DFT results

| Compound | Space group | System | Method | Remark | Result |
|---|---|---|---|---|---|
| monoclinic Mo1 Re1 S2 Se2 | P21/m, No. 11 | 2D sheet, 1L | PBE+D3(BJ) | - | cleavage energy Ecl 0.58 J/m2 |
| tetragonal O6 Pb2 Ru1 Ta1 | P4/mmm, No. 123 | - | BLYP | - | net magnetization 0.09 Bohr magnetons per atom |
| tetragonal Al1 Ga1 N2(100) surface | P-4m2, No. 115 | 14.1 Å thick | PBE+D3(BJ) | - | calculated Eg^dir 2.340 eV |
| rhombohedral Al2 Ga2 In1 Sb5(11-20) surface | R3m, No. 160 | 8.8 Å thick | DFT-r2SCAN | - | surface energy 0.53 J/m2 |
| rhombohedral Al3 In1 O6 | R3, No. 146 | silicon atom occupying an aluminum lattice site (Si_{Al}) (site 1 of 3), 1 of 12 replaced | DFT-r2SCAN | doubtful: it includes the strain energy of another functional's geometry | substitution energy 3.97 eV |
| HfWC | P3m1 | - | SevenNet-l3i5 (machine-learned potential) | - | elastic constant C44 88.87 GPa |
| hexagonal Lu1 Si2(11-20) surface | P6/mmm, No. 191 | 8.2 Å thick | DFT-PBE | - | E_vac − EF 3.97 eV |
| orthorhombic Co1 Fe3 Ni1 Pd1(010) surface | Amm2, No. 38 | 3.6 Å thick | DFT-r2SCAN | - | E_vac − EF 4.54 eV |